IrCo3Ni [Imm2] (+2% biaxial strain in the (010) plane) was studied in PET-OMat-S (machine-learned potential), where its average volume per atom equals 11.9 Å³/atom.